K2CuSb (Cmcm), ε_biax = +2% in the (001) plane, all other strains zero; PBEsol; electron band mass 0.41 m_0
mercury titanate (HgTiO3) (R-3c), uniaxial strain ∥ [1-100]: +2%; AM05; electron band mass 0.43 m_0
In3AlGa2N6 (P31m), uniaxial strain ∥ [0001]: +3%; revPBE+D3(BJ); electron band mass 0.08 m_0
ordered In0.5Ga0.5S0.125Se0.875 (Pm); rev-vdW-DF2; electron band mass 0.08 m_0
MgGaAlSe4 (I-4); LDA; electron band mass 0.18 m_0
InAl4Sb5 (R3m), at 2 GPa; vdW-DF2 (remark: doubtful); electron band mass 0.09 m_0
antifluorite lithium selenide; PBE; electron band mass 0.38 m_0
yttrium orthoaluminate (YAlO3) (R32); r2SCAN; electron band mass 0.56 m_0
Cs4BiTaCl12 (R-3m), under biaxial strain of -1% in the (0001) plane; r²SCAN+D3(BJ)-ATM (remark: doubtful: the result may have an error that comes from the set-up or the analysis); electron band mass 3.66 m_0
yttrium metaborate (YB3O6) (Ibam), under biaxial strain of -2.4% in the (100) plane; PBEsol; electron band mass 0.81 m_0
ordered GaSe0.25S0.75 (P3m1); PBE+D3(BJ); electron band mass 0.18 m_0
ordered In0.75Ga0.25Te0.5S0.5 (P3m1); r2SCAN; electron band mass 0.15 m_0